DFT results

Compound & Space group & Theory & Result \\
\hline
rhombohedral As2PaRb & R-3m, rhombohedral & r2SCAN+rVV10 & field gradient Vzz (Rb) -5.90 ×10²¹ V/m²; field gradient's asymmetry (Rb) 0.00; quadrupole coupling size (Rb) 19.1 MHz; highest NQR line (Rb) 9.53 MHz; field gradient Vzz (Pa) 23.4 ×10²¹ V/m²; field gradient's asymmetry (Pa) 0.00 \\
hexagonal In5PtY3 & P-62m, hexagonal & r²SCAN & states at the Fermi level per eV per atom of its element (Y 4d) 0.49; states at the Fermi level per eV per atom of its element (Pt 5d) 0.073; states at the Fermi level per eV per atom of its element (In 5s) 0.016; states at the Fermi level per eV per atom of its element (In 5p) 0.13 \\
rhombohedral CsScTe2 & R-3m, rhombohedral & r2SCAN+rVV10 shifted to the HSE06 gap & refractive index at 589 nm (across c) 3.44; refractive index at 589 nm (along c) 2.83 \\
orthorhombic Ni5Pt6Ru & Immm, orthorhombic & r²SCAN & sizes of spin moments (with spin-orbit coupling, Ru) 1.43 μB; sizes of spin moments (with spin-orbit coupling, Pt) 0.34 μB; net spin moment (with spin-orbit coupling) 7.52 μB per formula unit \\
tetragonal Cu3Pt4Rh & I4/mmm, tetragonal & r²SCAN & reflectance (450 nm) 67 %; reflectance (550 nm) 71 %; reflectance (633 nm) 73 %; reflectance (650 nm) 73 % \\
orthorhombic CmBS3 & Pna2_1, orthorhombic & r²SCAN & field gradient Vzz (B) 2.54 ×10²¹ V/m²; field gradient's asymmetry (B) 0.09; quadrupole coupling size (B) 2.50 MHz; highest NQR line (B) 1.25 MHz \\
BiScO4 & Cmmm & r²SCAN & hole mass (along a) 1.4 m_e; hole mass (along b) 1.9 m_e; hole mass (along c) 2.2 m_e \\
monoclinic Ag8Al2Sn & C2/m, monoclinic & r²SCAN & elastic constant (C46) 1.3 GPa \\